Simulation summary

With r2SCAN ΔSCF on r2SCAN+rVV10 geometries, we obtain for an O atom (in C3H7O; bonded to C, and to Zn of the surface; accepting 2 H bonds from O) of reacted iPrOH (split into C3H7O (on Zn) and H (on O)) on hydroxyl-terminated wurtzite ZnO(0001) with bridging OH at a surface density of 5.6 nm⁻² (coverage 0.92 per nm²) (remark: the slab has an unscreened polarization field; other products may be lower) a final-state contribution to the O 1s core-level shift relative to the substrate peak of 0.91 eV.